Computed values

pristine bixbyite-type Y2O3(111), surface Y atom (bonded to 5 O, and to 2 F of the adsorbate; 0.8 Å below the adsorbate-free surface's top heavy atom) beside reacted MoF6 (split into F5Mo (on O and Y) and F (on Y)), coverage 0.52 per nm² / PBEsol ΔSCF on r2SCAN+rVV10 geometries (remark: its lab check passed, but had no case like this; its calibration, in a metal, may not carry over; other products may be lower; less sure for a transition metal in a compound) / binding energy E_b of the yttrium 3d5/2 level with respect to the vacuum level of the surface without adsorbates (calibrated to one measured line) 161.07 eV